Within rev-vdW-DF2, the band of the bend of OH bonded to Si (mixed with the Si-O stretch of OH bonded to Si; the higher in wavenumber of 2 such; 2 modes per cell) at the reacting site after the step Hf-O-H* + HfCl4 → Hf-O-HfCl3* + HCl (earlier: HfCl4 binds at O-H and loses Cl as HCl, then H2O replaces the grafted group's Cl with OH, releasing HCl (three times)) on α-cristobalite SiO2(101) with 4.9 single silanols per nm² (1.6 nm² cell) (remark: such values missed their lab check in r2SCAN+rVV10; the product may have lower forms) is found to have an intensity-weighted average harmonic wavenumber of 910 cm-1.
Within r2SCAN+rVV10, the band of the Ir-F stretch of F bonded to Ir and Mo (2 modes per cell) at the reacting site after the step MoF6 → MoF5* + F* on clean Ir(111) (A_cell = 1.0 nm²) (remark: such values missed their lab check in r2SCAN+rVV10; the product may have lower forms) is found to have an intensity-weighted average harmonic wavenumber of 418 cm-1.
Substitutional S on the O site (SO) in c-indium oxide (charge 0, C1 symmetry, local vibrational mode: the only one, mainly a stretch of In-S, in a phonon gap) was studied in RPBE at r2SCAN's lattice (remark: its lab check passed, but had no case like this; may lie within the host's longitudinal optical band), where its ω_harm equals 273 cm-1.
Within DFT-PBEsol, the band of the O-H stretch of OH bonded to Si (one mode per cell) on amorphous Si2N2O with 1.7 NH2, 3.4 OH and 3.4 NH per nm² (1.2 nm² cell) (remark: such values missed their lab check in r2SCAN+rVV10; one small patch, and a learned potential made the glass) is found to have a harmonic vibrational wavenumber ν̃ of 3703 cm-1.
Within DFT-PBEsol, the band of the symmetric Mo-N stretch of NH bonded to two Mo and N (mixed with the skeletal bend at NH bonded to two Mo and N; one mode per cell) at the reacting site after the step N2H4 → NHNH2* + H* (N2H4 dissociates at a bond to H) on Mo(110)-(2×1)-O with O in threefold hollows at half-monolayer coverage (A_cell = 1.1 nm²) (remark: such values missed their lab check in r2SCAN+rVV10; the product may have lower forms) is found to have a harmonic vibrational wavenumber ν̃ of 530 cm-1.
The band of the O-H stretch of hydrogen-bonded OH bonded to three Al (the 2nd highest in wavenumber of 3 such; one mode per cell) at the reacting site after the step O-H* + SiMe3(NMe2) → O-SiMe3* + HNMe2 on hydroxylated α-Al2O3(1-102), with 4.1 terminal OH and 4.1 bridging OH per nm² (1.2 nm² cell) was studied in rev-vdW-DF2 (remark: such values missed their lab check in r2SCAN+rVV10; the product may have lower forms), where its harmonic vibrational wavenumber ν̃ equals 2720 cm-1.
The band of the Al-C stretch of CH3 bonded to Al (mixed with the rock of CH3 bonded to Al; one mode per cell) at the reacting site after the step AlMe3 → AlMe2* + Me* on clean Rh(111) (A_cell = 1.0 nm²) was studied in rev-vdW-DF2 (remark: such values missed their lab check in r2SCAN+rVV10; the product may have lower forms), where its harmonic vibrational wavenumber ν̃ equals 668 cm-1.
Within r2SCAN+rVV10, the band of the rock of CH3 bonded to Si (mixed with the wag of SiH2 bonded to C and Ge; 2 modes per cell) at the reacting site after the step SiH3CH3(g) → SiH2CH3* + H* (at the two atoms of one dimer (bare Ge and bare Ge)) on clean Ge(001)-2×1 (2.6 nm² cell) (remark: the product may have lower forms) is found to have an intensity-weighted average harmonic wavenumber of 860 cm-1 and a vibrational wavenumber in the harmonic approximation with hydrogen exchanged for deuterium of 672 cm-1.